tetragonal NbAs (100) (I41md), thickness t = 3.4 Å
functional: DFT (PBE)
remark: doubtful: it includes the strain energy of another functional's geometry
surface energy γ: 1.68 J/m^2

monoclinic AgAlSSe (010) (Cc), thickness t = 12.2 Å
functional: DFT (PBE)
surface energy γ: 0.35 J/m^2

rhombohedral AsP (11-20) (R3m), thickness t = 12.7 Å
functional: SevenNet-l3i5 (machine-learned potential)
surface energy γ: 0.55 J/m^2

hexagonal TaNbN2 (11-20) (P-6m2), thickness t = 7.4 Å
functional: DFT (PBE)
surface energy γ: 2.50 J/m^2